{"formula": "CdPb3Se4 (cadmium lead selenide)", "sg": "Pm-3m", "xc": "HSE06", "remark": "doubtful: the cell and its end members may not have kept one structure", "PbSe–CdSe mixing energy (Fm-3m endmembers as reference) [meV atom⁻¹]": 44.44}
{"formula": "MgCd3SeTe3", "sg": "Pmm2", "xc": "r²SCAN", "theoretical VBM–CBM gap [eV]": 1.37}